a shorted capacitor of polar (Pca21) Hf0.5Zr0.5O2 (001) between W(110) electrodes, 8 cation planes thick, ordered alloy, bcc W strained to fit the film, abrupt single-domain model, polarization counted from cubic fluorite, with 1/2 F added for each outermost cation at its top interface | TASK on r2SCAN+rVV10 geometries (remark: not checked against measurements; such voltages were far off in lab checks, mostly with the wrong sign) | built-in voltage (top electron barrier minus bottom, at zero displacement field) -0.08 V
short-circuited Ru(0001)/Hf$_{0.5}$Zr$_{0.5}$O$_2$(111)/Ru(0001) capacitor with a polar Pca2_1 film, 6 cation planes thick, ordered alloy, hcp Ru strained to fit the film, abrupt single-domain model, polarization counted from cubic fluorite, with 1/4 O removed for each outermost cation at its top interface | r2SCAN+rVV10 (remark: not checked against measurements; such voltages were far off in lab checks, mostly with the wrong sign) | built-in voltage (top electron barrier minus bottom, at zero displacement field) -0.14 V
short-circuited Mo(110)/Hf$_{0.5}$Zr$_{0.5}$O$_2$(001)/Mo(110) capacitor with a polar Pca2_1 film, 8 cation planes thick, ordered alloy, bcc Mo strained to fit the film, abrupt single-domain model, polarization counted from cubic fluorite, with Ta in place of all the outermost cations and 1/2 O added for each outermost cation at its top interface | r2SCAN+rVV10 (remark: not checked against measurements; such voltages were far off in lab checks, mostly with the wrong sign) | built-in voltage (top electron barrier minus bottom, at zero displacement field) 0.10 V
MFM capacitor at 0 V (ferroelectric: tetragonal P4mm PbTiO$_3$ (001), both electrodes: Pt (001)), 17 cation planes thick, ending in TiO2, fcc Pt strained to fit the film, abrupt single-domain model, with Hf in place of all the outermost cations at its top interface | TASK on r2SCAN+rVV10 geometries (remark: not checked against measurements; such voltages were far off in lab checks, mostly with the wrong sign) | built-in voltage (top electron barrier minus bottom, at zero displacement field) 0.33 V